Simulation summary

| Crystal | Space group | Functional | Result |
|---|---|---|---|
| trigonal nickel manganese selenide NiMnSe2 | P-3m1, no. 164 | DFT-r2SCAN | rms displacement along one axis at 0 K (Ni) 0.047 Å; rms displacement along one axis at 0 K (Mn) 0.050 Å; rms displacement along one axis at 0 K (Se) 0.041 Å |
| SrFeP2O7 | P21/c | r2SCAN+U | rms displacement along one axis at 0 K (Sr) 0.042 Å; rms displacement along one axis at 0 K (Fe) 0.044 Å; rms displacement along one axis at 0 K (P) 0.041 Å; rms displacement along one axis at 0 K (O) 0.059 Å |
| tetragonal SmAsO4 | I41/a, no. 88 | DFT-r2SCAN | rms displacement along one axis at 0 K (Sm) 0.031 Å; rms displacement along one axis at 0 K (As) 0.033 Å; rms displacement along one axis at 0 K (O) 0.055 Å |
| monoclinic GeP | - | r2SCAN+rVV10 | rms displacement along one axis at 0 K (Ge) 0.042 Å; rms displacement along one axis at 0 K (P) 0.051 Å |
| tetragonal barium bismuth oxide Ba4Bi2O | I4mm, no. 107 | r2SCAN+rVV10 | rms displacement along one axis at 0 K (Ba) 0.043 Å; rms displacement along one axis at 0 K (Bi) 0.038 Å; rms displacement along one axis at 0 K (O) 0.070 Å |
| tetragonal barium europium platinum oxide BaEu2PtO5 | P-4b2, no. 117 | DFT-r2SCAN | rms displacement along one axis at 0 K (Ba) 0.038 Å; rms displacement along one axis at 0 K (Eu) 0.032 Å; rms displacement along one axis at 0 K (Pt) 0.028 Å; rms displacement along one axis at 0 K (O) 0.063 Å |
| triclinic vanadium chloride VCl3 | P-1, no. 2 | r2SCAN+U+rVV10 | rms displacement along one axis at 0 K (V) 0.046 Å; rms displacement along one axis at 0 K (Cl) 0.058 Å |
| monoclinic lanthanum aluminum selenide LaAlSe2 | Pm, no. 6 | DFT-r2SCAN | rms displacement along one axis at 0 K (La) 0.035 Å; rms displacement along one axis at 0 K (Al) 0.057 Å; rms displacement along one axis at 0 K (Se) 0.043 Å |
| rhombohedral SrSi(BO3)2 | R-3, no. 148 | DFT-r2SCAN | rms displacement along one axis at 0 K (Sr) 0.041 Å; rms displacement along one axis at 0 K (Si) 0.040 Å; rms displacement along one axis at 0 K (B) 0.050 Å; rms displacement along one axis at 0 K (O) 0.053 Å |
| orthorhombic magnesium gallium rhodium oxide MgGaRhO4 | Imma, no. 74 | DFT-r2SCAN | rms displacement along one axis at 0 K (Mg) 0.048 Å; rms displacement along one axis at 0 K (Ga) 0.035 Å; rms displacement along one axis at 0 K (Rh) 0.028 Å; rms displacement along one axis at 0 K (O) 0.050 Å |
| orthorhombic strontium yttrium iron oxide Sr2YFeO5 | Cmc21, no. 36 | r2SCAN+U | rms displacement along one axis at 0 K (Sr) 0.040 Å; rms displacement along one axis at 0 K (Y) 0.035 Å; rms displacement along one axis at 0 K (Fe) 0.040 Å; rms displacement along one axis at 0 K (O) 0.059 Å |
| rhombohedral magnesium rhodium tin oxide MgRh2SnO6 | R3, no. 146 | DFT-r2SCAN | rms displacement along one axis at 0 K (Mg) 0.049 Å; rms displacement along one axis at 0 K (Rh) 0.029 Å; rms displacement along one axis at 0 K (Sn) 0.030 Å; rms displacement along one axis at 0 K (O) 0.050 Å |